Within r2SCAN-D4//PBE0-D3(BJ), the gas-phase reaction SnCl3(NiPr2) → SnHCl3 + iPrN=CMe2 (remark: not checked against measurements) is found to have a one-step enthalpy of the transition state relative to the reactants at 298 K of 184.8 kJ mol⁻¹.

Within PBE0-D3(BJ), the gas-phase reaction SiH2(NEt2)2 + H2O → SiH2(NEt2)(OH) + HNEt2 (remark: not checked against measurements; the barrier from the reactants' complex may be much higher) is found to have a ΔH‡ (298 K), one step, relative to separated reactants of 55.1 kJ mol⁻¹ and an entropy of activation at 298 K and 1 bar (elementary step, from separated reactants) of -176 J/(mol K).

Within ωB97M-V//ωB97X-D3(BJ), the gas-phase oxidative addition CoCp(CO) + HCl → CoHCpCl(CO) (remark: this method missed its lab check on activation energies) is found to have an enthalpy of activation at 298 K (triplet pathway, from separated reactants) of 38.7 kJ mol⁻¹.

Within r2SCAN-D4//PBE0-D3(BJ), the gas-phase reaction Al(CH3CH(CH2)CH3)2(N(CH3)2) → AlH(CH3CH(CH2)CH3)(N(CH3)2) + CH3C(CH2)CH3 (remark: the same calculation in ωB97M-V missed its lab check on main-group barriers) is found to have an Eyring activation enthalpy at 298 K (single step) of 115.1 kJ mol⁻¹.

Within ωB97M-V//PBE0-D3(BJ), the gas-phase reaction SeH(NHMe) → Se + MeNH2 (remark: not checked against measurements; the products need a change of spin) is found to have a one-step enthalpy of the transition state relative to the reactants at 298 K of 149.3 kJ mol⁻¹, a Gibbs activation energy of the one-step reaction at 298 K and 1 bar of 150 kJ mol⁻¹, a Gibbs activation energy of the one-step reaction at 500 K and 1 bar of 151 kJ mol⁻¹ and a Gibbs activation energy of the one-step reaction at 700 K and 1 bar of 152 kJ mol⁻¹.

the gas-phase reaction AlH3 + NH3 → AlH2(NH2) + H2 was studied in ωB97M-V//PBE0-D3(BJ) (remark: not checked against measurements; the barrier from the reactants' complex may be much higher), where its ΔH‡ (298 K), one step, relative to separated reactants equals 3.8 kJ mol⁻¹, its one-step Gibbs free energy barrier at 298 K and 1 bar relative to the separated reactants equals 43 kJ mol⁻¹, its one-step Gibbs free energy barrier at 500 K and 1 bar relative to the separated reactants equals 71 kJ mol⁻¹ and its one-step Gibbs free energy barrier at 700 K and 1 bar relative to the separated reactants equals 97 kJ mol⁻¹.

Within CCSD(T)//PBE0-D3(BJ), the gas-phase reaction SeH(NiPr2) → Se + HNiPr2 (remark: not checked against measurements; the products need a change of spin) is found to have a one-step enthalpy of the transition state relative to the reactants at 298 K of 127.1 kJ mol⁻¹.

the gas-phase reaction BCl2(NiPr2) → BCl2(NHiPr) + propene was studied in ωB97M-V//PBE0-D3(BJ) (remark: not checked against measurements), where its one-step enthalpy of the transition state relative to the reactants at 298 K equals 311.4 kJ mol⁻¹, its Gibbs activation energy of the one-step reaction at 298 K and 1 bar equals 305 kJ mol⁻¹, its Gibbs activation energy of the one-step reaction at 500 K and 1 bar equals 301 kJ mol⁻¹ and its Gibbs activation energy of the one-step reaction at 700 K and 1 bar equals 298 kJ mol⁻¹.

the gas-phase reaction In(NHMe)3 → InH(NHMe)2 + HN=CH2 was studied in ωB97M-V//PBE0-D3(BJ) (remark: not checked against measurements), where its one-step enthalpy of the transition state relative to the reactants at 298 K equals 165.7 kJ mol⁻¹, its Gibbs activation energy of the one-step reaction at 298 K and 1 bar equals 169 kJ mol⁻¹, its Gibbs activation energy of the one-step reaction at 500 K and 1 bar equals 170 kJ mol⁻¹ and its Gibbs activation energy of the one-step reaction at 700 K and 1 bar equals 171 kJ mol⁻¹.

Within PW6B95-D3(BJ)//ωB97X-D3(BJ), the gas-phase abstraction Pt(acac)2 + OH → Pt(CH3C(O)CHC(CH2)O)(acac) + H2O (acac: acetylacetonate) (remark: the same calculation in ωB97M-V missed its lab check on activation energies) is found to have a ΔH‡ (298 K, doublet path, vs. separated reactants) of -14.0 kJ mol⁻¹.

Within ωB97M(2)//PBE0-D3(BJ), the gas-phase reaction Ta(NtBu)(NEt2)3 → Ta(NtBu)H(NEt2)2 + EtN=CHMe (remark: not checked against measurements) is found to have a one-step enthalpy of the transition state relative to the reactants at 298 K of 167.3 kJ mol⁻¹.

the gas-phase reaction cyclo[CH(SiI3)CHCHCHCH] → cyclo[CHCHCHCHCHI] + SiI2 was studied in PBE0-D3(BJ) (remark: the same calculation in ωB97M-V missed its lab check on main-group barriers; the saddle lies below the separated products), where its Eyring activation enthalpy at 298 K (single step) equals 240.7 kJ mol⁻¹ and its Eyring activation entropy at 298 K and 1 bar (single step) equals -4 J/(mol K).